Simulation summary

formula; symmetry; system; functional; γ_surf [J m⁻²]
PdBaSi; P2_13; (001) face, 10.0 Å film; DFT (PBEsol); 1.03
InCu3Au; Imma; (100) face, 8.2 Å film; DFT (PBEsol); 1.34